DFT results

PBEsol predicts that RhNi7 [Fm-3m] has a DOS within ~0.2 eV of E$_F$ of 1.651 states/eV per atom, a spin polarization P close to the Fermi level of -63.90 % and a max. atomic spin moment m$_s$ of 0.794 μ_B.
LDA predicts that cubic perovskite BaTiO$_3$ (-2.4% biaxial strain in (001), no Poisson relaxation) (remark: doubtful) has a direction-averaged hole mass m$_h$ (harmonic mean) of 1.103 m_e.